Simulation summary

We ran rMS-RPBEl on Al4InAs2Sb3 (010) [Cm] (4.3 Å film) and found that its conduction band minimum below the vacuum level is 3.5 eV. When the (11-20) surface of BaIrAlO6 [P312] (10.1 Å film) is calculated with HSE06, the conduction band minimum below the vacuum level is 5.6 eV.